DFT results

PET-OMat-S+D3(BJ) (machine-learned potential) gives beta-Na3PS4 (001) (10.4 Å film) a γ_surf of 0.48 J/m^2.
r²SCAN gives ThCd2 (11-20) (P6/mmm) (15.1 Å film) a γ_surf of 1.07 J/m^2.
When CdO (Fm-3m) is measured, the mean surface energy is 0.5 J/m² (rough surface enthalpy from heat of dissolution of powder, heat of solution calorimetry). GGA-PBE gives the (110) surface of CdO (F-43m) (10.9 Å film) a γ_surf of 0.69 J/m^2.
GGA-PBEsol gives Mg2Sc (10-10) (P63/mmc) (8.3 Å film) a γ_surf of 0.92 J/m^2.
GGA-PBE gives the (11-20) surface of Ga2AsSb (P3m1) (6.3 Å film) a γ_surf of 0.41 J/m^2.
r²SCAN predicts that RbHg2 (100) (Imma) (5.3 Å film) (remark: doubtful: it includes the strain energy of another functional's geometry) has a γ_surf of 0.26 J/m^2.
GGA-PBEsol predicts that TiTaRu2 (110) (P4/mmm) (4.3 Å film) has a γ_surf of 2.47 J/m^2.
Measurements on ZrC (Fm-3m) find a mean surface energy of 0.9 J/m². PET-OMat-S (machine-learned potential) gives the (001) surface of rock-salt ZrC (Fm-3m) (18.8 Å film) a γ_surf of 1.56 J/m^2.
GGA-PBE gives AuCuSn8 (010) (C222) (11.8 Å film) a γ_surf of 0.31 J/m^2.
PET-OMAD-S (machine-learned potential) predicts that RhPbBi (010) (Ima2) (13.4 Å film) has a γ_surf of 0.49 J/m^2.
SevenNet-l3i5 (machine-learned potential) gives chalcopyrite In0.5Ga0.5P (110) (6.0 Å film) a γ_surf of 0.66 J/m^2.
MACE-MPA-0 (machine-learned potential) gives Hf2Si (101) (I4/mcm) (10.0 Å film) a γ_surf of 2.04 J/m^2.
LDA gives CuIn4 (110) (Ccce) (8.2 Å film) (remark: doubtful: it includes the strain energy of another functional's geometry) a γ_surf of 0.70 J/m^2.
MACE-MPA-0 (machine-learned potential) predicts that V2STe2 (11-20) (P-6m2) (3.8 Å film) has a γ_surf of 0.48 J/m^2.
PBEsol+D3 gives La3SiI5 (001) (P-1) (9.1 Å film) (remark: doubtful: it includes the strain energy of another functional's geometry) a γ_surf of 0.20 J/m^2.
rVV10 predicts that the (10-10) surface of MoC (P63/mmc) (12.6 Å film) (remark: doubtful: it includes the strain energy of another functional's geometry) has a γ_surf of 2.44 J/m^2.
GGA-PBEsol gives Ta2O5 (010) (Pmmn) (19.5 Å film) a γ_surf of 0.74 J/m^2.
GGA-PBEsol predicts that L10 CoNi (110) (3.4 Å film) has a γ_surf of 2.74 J/m^2.
LDA predicts that ordered PbS0.8Te0.2 (110) (C2/m) (8.2 Å film) (remark: doubtful: it includes the strain energy of another functional's geometry) has a γ_surf of 0.45 J/m^2.
MS2 predicts that orthorhombic perovskite ScAlO3 (001) (5.0 Å film) (remark: doubtful: it includes the strain energy of another functional's geometry) has a γ_surf of 1.84 J/m^2.
EAM (force field) predicts that FeCo3 (110) (Pmmm) (8.0 Å film) has a γ_surf of 1.82 J/m^2.
PET-OMAD-S+D3(BJ) (machine-learned potential) predicts that scheelite ZrGeO4 (001) (7.9 Å film) has a γ_surf of 1.46 J/m^2.
GGA-PBEsol predicts that LaAu (010) (Cmcm) (17.0 Å film) has a γ_surf of 0.82 J/m^2.
GGA-PBE predicts that hexagonal WN (11-20) (P-6m2) (5.7 Å film) has a γ_surf of 1.64 J/m^2.